First-principles data

Compound & Method & Remark & Structural energy difference relative to the P41212 form [meV per atom] \\
\hline
high quartz (silica) & r2SCAN & doubtful: it includes the strain energy of another functional's geometry & 5.12 \\